{"compound": "alpha-quartz silicon(IV) oxide", "system": "C–F defect pair (C_Si–F_O), total magnetic moment 1 μB for q = 0 and 0 μB for q = -1, metastable configuration at q = -1", "method": "r²SCAN + one-dimensional multiphonon theory with HSE06 coupling", "remark": "it has rearranged away from the named sites; such values missed their lab check badly, and real capture can be far faster", "direct non-radiative multiphonon capture cross-section for electrons at 300 K, defect initially in charge state 0 [cm²]": 4.3e-15}